Computed values

HSE predicts that Ga4SbAs3 (P63mc) (on the lattice of Ga4SbP3) has a theoretical E<sub>g</sub>^dir of 1.223 eV. When GaAs0.75Sb0.25 (alloy, F-43m) is measured, the band gap is 1.08 eV (film, 300 K, photoemission).
HISS predicts that GeV2C2Sn (I-4m2) has a cell volume per atom of 16.7 Å³ per atom.
rVV10 gives C<sub>4</sub>H<sub>6</sub>N<sub>2</sub>S<sub>2</sub>Sn (Pmmn) (at 2 GPa) (remark: doubtful) a hole effective mass (harmonic mean over directions) of 2.649 m0.
MS-PBEl gives Ga<sub>2</sub>Te<sub>2</sub>ClBr (Cm) (on the lattice of Al2Te2ClBr) an electron effective mass m* of 0.37 m0.
HSE12 gives Ti2NiF9 (P-3m1) (remark: doubtful) a cell volume per atom of 14.5 Å³ per atom.
HSEsol predicts that C28H12F4N4O2S2 (P-1) has a theoretical E<sub>g</sub>^dir of 0.756 eV.
r²SCAN predicts that TiAuF6 (Fm-3m) has a density of electronic states g(E) within roughly 0.2 eV on either side of the Fermi level of 0.680 states/eV per atom.
rSCAN gives BiLaRb<sub>2</sub>S<sub>4</sub> (P2/m) (at 1 GPa) an electron effective mass m* of 0.42 m0.
GGA-PBEsol predicts that Ho<sub>2</sub>CN<sub>2</sub>O<sub>2</sub> (P-3m1) has a highest spin magnetic moment among all atomic sites of 3.841 μ_B.
PBEsol+SOC predicts that NiUP<sub>2</sub> (P4/nmm) has a density of electronic states g(E) within roughly 0.2 eV on either side of the Fermi level of 1.362 states/eV per atom, a highest spin magnetic moment among all atomic sites of 0.924 μ_B and a magnitude of the largest atomic orbital magnetic moment of 1.212 μ_B.
GGA-PBEsol predicts that CoTiP (F-43m) has a bulk modulus K of 201 GPa.
r2SCAN+D3(BJ) gives Ti4SnSe10 (P-3m1) a density of electronic states g(E) within roughly 0.4 eV on either side of the Fermi level of 0.268 states/eV per atom.
WC predicts that Al<sub>3</sub>CuPt (I4mm) has a density of electronic states g(E) within roughly 0.2 eV on either side of the Fermi level of 0.252 states/eV per atom.
GGA-PBEsol gives calcite-type gallium orthoborate (on the lattice of IrBO3) a theoretical E<sub>g</sub>^dir of 3.447 eV.
HSE gives Ag2CdGeSe3Te (Cm) (-1% uniaxial strain along [100]) a longest center-to-vertex distance in the Ag coordination polyhedron of 2.774 angstrom and an average Poisson strain of 0.348 %.
HSE03 gives WRuO<sub>5</sub> (Amm2) (+1.5% biaxial strain in the (100) plane) a density of electronic states g(E) within roughly 0.2 eV on either side of the Fermi level of 0.138 states/eV per atom.
GGA-PBEsol gives NaTlMnH6 (F-43m) (remark: not the ground state) an enthalpy of formation of 0.12 eV atom⁻¹.
rVV10 predicts that C6H12N2PdS4 (P-1) has a cell volume per atom of 11.1 Å³ per atom.
LAK gives GaNb<sub>4</sub>C<sub>2</sub>Sb (P-6m2) (at 3 GPa) a density of electronic states g(E) within roughly 0.2 eV on either side of the Fermi level of 0.343 states/eV per atom.
r²SCAN predicts that AlAuSc (P-62c) (+1.6% biaxial strain in the (10-10) plane, other dimensions held) has a theoretical energy gap of 0.00 eV.
PET-OMat-S (machine-learned potential) predicts that Bi<sub>2</sub>CuAu<sub>2</sub>Co (C2/m) has a Θ<sub>D</sub> (elastic) of 167.4 K.
r2SCAN+D3(BJ) predicts that niobium oxide triiodide (C2) has a theoretical energy gap of 1.00 eV.
GGA-PBEsol predicts that CuNi<sub>7</sub>N<sub>2</sub> (P4/mmm) (on the lattice of Mn7CuN2) has a magnetic moment of 0.20 Bohr magnetons per atom.
rev-vdW-DF2 predicts that SbSe (Imm2) (-4.5% biaxial strain in the (010) plane, other dimensions held) has a theoretical energy gap of 0.00 eV.